Simulation summary

We ran transition-state theory on rev-vdW-DF2//r2SCAN+rVV10 on the reaction O-[C3H9Si]* + MoCp2H2 → O-MoH(C5H5)2* + [C3H9Si]H (MoCp2H2 = bis(cyclopentadienyl)dihydridomolybdenum) at a full inhibitor layer of (dimethylamino)trimethylsilane (bound by SiMe3(NMe2) + H* → SiC3H9* + C2H7N; 2.8 per nm²), less one molecule per cell, on amorphous SiO2 with 4.1 OH/nm² (lateral cell area 1.45 nm², under 10 Pa of gas) (remark: not checked against measurements; from a constrained structure, not a true saddle; one patch of a glass that a learned potential made; the slab has a lower form; with estimated vibrations) and found that its common logarithm of the net per-site reaction rate in s⁻¹ at 150 °C, competition from other reactions ignored is -31.5, its common logarithm of the net per-site reaction rate in s⁻¹ at 250 °C, competition from other reactions ignored is -25.6 and its common logarithm of the net per-site reaction rate in s⁻¹ at 350 °C, competition from other reactions ignored is -21.5.

When the reaction [C4H7O]* + Hf(MeCp)2Me(OMe) → Me* + [C4H7O]Hf(MeCp)2(OMe)* (Hf(MeCp)2Me(OMe) = methoxo(methyl)bis(methylcyclopentadienyl)hafnium) at a full inhibitor layer of butanal (bound by butanal → C4H7O* + ½ H2; 4.0 per nm²) on bare W(110) (1.48 nm² cell, gas at 10 Pa) is calculated with transition-state theory on optB88-vdW//r2SCAN+rVV10 (remark: not checked against measurements; a product has no bond to the surface, and might desorb; from a constrained structure, not a true saddle; with estimated vibrations), the common logarithm of the net per-site reaction rate in s⁻¹ at 150 °C, competition from other reactions ignored is -25.1, the common logarithm of the net per-site reaction rate in s⁻¹ at 250 °C, competition from other reactions ignored is -21.3 and the common logarithm of the net per-site reaction rate in s⁻¹ at 350 °C, competition from other reactions ignored is -18.7.

We ran transition-state theory on optB88-vdW//r2SCAN+rVV10 on the reaction Ta(NMe2)5 → C10H29N5Ta* + H* (by C-H scission; Ta(NMe2)5 = pentakis(dimethylamido)tantalum) at a full inhibitor layer of bis(dimethylamino)dimethylsilane (bound by SiMe2(NMe2)2 → SiC6H17N2* + ½ H2; 1.9 per nm²) on clean Ru(0001) surface (lateral cell area 1.57 nm², under 10 Pa of gas) (remark: not checked against measurements; a product has no bond to the surface, and might desorb; an unconfirmed saddle; assumes that the H is carried off; the inhibitors move aside, over an unknown barrier; with estimated vibrations) and found that its common logarithm of the net per-site reaction rate in s⁻¹ at 150 °C, competition from other reactions ignored is -13.6, its common logarithm of the net per-site reaction rate in s⁻¹ at 250 °C, competition from other reactions ignored is -12.2 and its common logarithm of the net per-site reaction rate in s⁻¹ at 350 °C, competition from other reactions ignored is -11.2.

When the reaction Mo(cht)(CO)3 → Mo(cht)(CO)2* + CO* (Mo(cht)(CO)3 = tricarbonyl(cycloheptatriene)molybdenum) at a full inhibitor layer of pyridine (bound by pyridine → C5H4N* + ½ H2; 4.6 per nm²), less one molecule per cell, on clean Mo(110) surface (lateral cell area 1.54 nm², under 10 Pa of gas) is calculated with transition-state theory on r2SCAN+rVV10 (remark: not checked against measurements; a spectator ligand has slipped on or left its metal; from a constrained structure, not a true saddle; the inhibitors move aside, over an unknown barrier; the top may be a constrained point on the way into the layer; with estimated vibrations), the common logarithm of the net per-site reaction rate in s⁻¹ at 150 °C, competition from other reactions ignored is -9.7, the common logarithm of the net per-site reaction rate in s⁻¹ at 250 °C, competition from other reactions ignored is -8.5 and the common logarithm of the net per-site reaction rate in s⁻¹ at 350 °C, competition from other reactions ignored is -7.7.

We ran transition-state theory on ωB97M-V//r2SCAN+rVV10 on the reaction Ru(tmm)(CO)3 → Ru(tmm)(CO)2* + CO (Ru(tmm)(CO)3 = tricarbonyl(trimethylenemethane)ruthenium) at a full inhibitor layer of (dimethylamino)trimethylsilane (bound by SiMe3(NMe2) + H* → SiC3H9* + C2H7N; 2.5 per nm²) on amorphous HfO2 with 6.7 OH/nm² (lateral cell area 1.19 nm², under 10 Pa of gas) (remark: not checked against measurements; a higher saddle may lie on the way; an unconfirmed saddle; one patch of a glass that a learned potential made; the separated products may be too high; with estimated vibrations) and found that its common logarithm of the net per-site reaction rate in s⁻¹ at 150 °C, competition from other reactions ignored is -26.7, its common logarithm of the net per-site reaction rate in s⁻¹ at 250 °C, competition from other reactions ignored is -21.7 and its common logarithm of the net per-site reaction rate in s⁻¹ at 350 °C, competition from other reactions ignored is -18.3.

We ran transition-state theory on optB88-vdW//r2SCAN+rVV10 on the reaction nPrCOOH → C4H7O2* + H* (by O-H scission; nPrCOOH = butanoic acid) on amorphous Al2O3 with 7.2 OH/nm² (lateral cell area 1.11 nm², under 10 Pa of gas) (remark: r2SCAN+rVV10 missed its lab check on sticking probabilities; one patch of a glass that a learned potential made; the product can fall back, so it assumes a further step that takes 1 s; the slab has a lower form; with estimated vibrations) and found that its common logarithm of the net per-site reaction rate in s⁻¹ at 150 °C, competition from other reactions ignored is -0.9, its common logarithm of the net per-site reaction rate in s⁻¹ at 250 °C, competition from other reactions ignored is -1.0, its common logarithm of the net per-site reaction rate in s⁻¹ at 350 °C, competition from other reactions ignored is -3.0 and its common logarithm of the net per-site reaction rate in s⁻¹ at 450 °C, competition from other reactions ignored is -4.6.

We ran transition-state theory on r2SCAN+rVV10 on the reaction [C4H10N]* + Hf(NMe2)4 → NMe2* + [C4H10N]Hf(NMe2)3 (Hf(NMe2)4 = tetrakis(dimethylamido)hafnium) at a full inhibitor layer of butylamine (bound by BuNH2 → C4H10N* + ½ H2; 6.1 per nm²), less one molecule per cell, on clean Cu(111) surface (lateral cell area 1.48 nm², under 10 Pa of gas) (remark: not checked against measurements; a higher saddle may lie on the way; an inhibitor lifts off the surface, over an unknown barrier; from a constrained structure, not a true saddle; includes a rearrangement of the surface; the top may be a constrained point on the way into the layer; with estimated vibrations) and found that its common logarithm of the net per-site reaction rate in s⁻¹ at 150 °C, competition from other reactions ignored is -21.7, its common logarithm of the net per-site reaction rate in s⁻¹ at 250 °C, competition from other reactions ignored is -18.6 and its common logarithm of the net per-site reaction rate in s⁻¹ at 350 °C, competition from other reactions ignored is -16.4.

We ran transition-state theory on ωB97M-V//r2SCAN+rVV10 on the reaction N-H* + Ru(tmm)(CO)3 → N-Ru(CO)3(tmm·H)* (Ru(tmm)(CO)3 = tricarbonyl(trimethylenemethane)ruthenium) at a full inhibitor layer of butanal (bound by butanal → C4H8O*; 0.9 per nm²) on amorphous Si3N4 with 4.3 NH2 and 4.3 NH per nm² (1.16 nm² cell, gas at 10 Pa) (remark: not checked against measurements; from a constrained structure, not a true saddle; its edge-sharing tetrahedra may be unusually reactive; one patch of a glass that a learned potential made; the product can fall back, so it assumes a further step that takes 1 s; the slab has a lower form; the true top may be higher; with estimated vibrations) and found that its common logarithm of the net per-site reaction rate in s⁻¹ at 150 °C, competition from other reactions ignored is -8.6, its common logarithm of the net per-site reaction rate in s⁻¹ at 250 °C, competition from other reactions ignored is -9.5 and its common logarithm of the net per-site reaction rate in s⁻¹ at 350 °C, competition from other reactions ignored is -10.2.

We ran transition-state theory on r2SCAN+rVV10 on the reaction [C4H10O3Si]H* + MoCl5 → [C4H10O3Si]MoCl4* + HCl at a full inhibitor layer of butyltrihydroxysilane (bound by Si(nBu)(OH)3 → SiC4H11O3* + ½ H2; 5.6 per nm²) on clean TiN (100) facet (lateral cell area 1.78 nm², under 10 Pa of gas) (remark: not checked against measurements; from a constrained structure, not a true saddle; the adsorbed precursor is ionized, so this holds only at about one per cell; the final products' energy is unknown; with estimated vibrations) and found that its common logarithm of the net per-site reaction rate in s⁻¹ at 250 °C, competition from other reactions ignored is -43.4, its common logarithm of the net per-site reaction rate in s⁻¹ at 400 °C, competition from other reactions ignored is -34.2 and its common logarithm of the net per-site reaction rate in s⁻¹ at 550 °C, competition from other reactions ignored is -28.4.